formula	case	method	remark	result
In_Hf point defect close to the interface of amorphous HfO₂ on amorphous In₃GaZn₂O₈	1.2 Å from interface 2 in a-HfO₂, coordinated by 6 O	TASK	one site in one model; a metastable level in HSE06; the same calculation in HSE06 missed its lab check	transition level above valence band of amorphous In3GaZn2O8 (0/-1) 0.09 eV
O vacancy with added NH near the interface of amorphous Al₂O₃ on amorphous In₃GaZn₂O₈	0.4 Å into the a-In₃GaZn₂O₈ from interface 1	r2SCAN meta-GGA	one site in one model; one charge is only metastable; the glass itself may hold the carrier; the passivant doesn't stay bonded at the defect; includes a wider rearrangement of the stack; its depth differs with its charge; the same calculation in HSE06 missed its lab check	transition level above valence band of amorphous In3GaZn2O8 (+4/+3) -0.07 eV